Computed values

crystal & symmetry & case & method & remark & ω_max(Γ) [cm-1] \\
\hline
tetragonal K2NaNbSe4 & I-42m & - & PBEsol & without LO-TO splitting & 304 \\
CaRu2GeP & I4mm & - & PBEsol & without LO-TO splitting & 381 \\
trigonal ordered Ga0.5In0.5As0.5Sb0.5 & P3m1 & (11-20) in-plane biaxial strain of +0.75% & r2SCAN & without LO-TO splitting & 250 \\
orthorhombic CuO4Sn3 & Amm2 & - & r²SCAN+rVV10 & without LO-TO splitting & 552 \\
tetragonal PtTi3Zn2 & P4mm & - & PET-OMat-S (machine-learned potential) & without LO-TO splitting & 267 \\
monoclinic AgF6V & C2/m & +2% strain along the [010] axis, no transverse cell relaxation & PBEsol & without LO-TO splitting & 620 \\
orthorhombic HfNb5Pd2 & Immm & (100) in-plane biaxial strain of +1% & r2SCAN & without LO-TO splitting & 218 \\
cubic AlPtSi & F-43m & - & PET-OMAD-S (machine-learned potential) & without LO-TO splitting & 295 \\
LaCuIrP2 & I-4m2 & - & PBEsol & without LO-TO splitting & 305 \\
FePdPt2 & P4/mmm & +1.5% uniaxial strain along [110] & PBEsol & without LO-TO splitting & 221 \\
tetragonal Mg2PbSb4Si & I-4 & ε_biax = +1.6% in the (001) plane, all other strains zero & PET-MAD-S 1.6+D3(BJ) (machine-learned potential) & without LO-TO splitting & 320 \\
cubic GaH4Na & F-43m & - & PBEsol+D3(BJ) & without LO-TO splitting & 1859 \\
Cd3HgTl4Cl4 & I-42m & - & PBEsol & without LO-TO splitting & 113 \\
2Ha-Se2Ta & - & - & rVV10 & without LO-TO splitting & 249 \\
tetragonal Pd2SrZr & P4/mmm & - & PBEsol & without LO-TO splitting & 181 \\
BeZn4SeTe4 & Imm2 & +0.5% biaxial strain in the (100) plane & r2SCAN & without LO-TO splitting & 461 \\
CaMgZn2Al & I-4m2 & +1.5% biaxial strain in the (001) plane, other dimensions held & PET-OMat-S (machine-learned potential) & without LO-TO splitting & 250 \\
tetragonal Ag5Rh & P4/mmm & - & HSE06 & without LO-TO splitting & 177 \\
rhombohedral BaGaPdSr & R3m & - & PBEsol & without LO-TO splitting & 180 \\
Ca4NAsTe & Cmcm & - & r2SCAN & without LO-TO splitting & 490 \\
orthorhombic Bi4O4Se3 & Amm2 & ε_biax = -3.6% in the (010) plane, all other strains zero & HSE06 & without LO-TO splitting & 450 \\
monoclinic CaHf2O7Zr & C2 & (001) in-plane biaxial strain of +2% & PET-MAD-S 1.6 (machine-learned potential) & without LO-TO splitting & 820 \\
rhombohedral ordered Ba0.8Sr0.2Te & R-3m & - & r2SCAN & without LO-TO splitting & 144 \\
rhombohedral HgInPTe & R3m & - & r2SCAN & without LO-TO splitting & 292 \\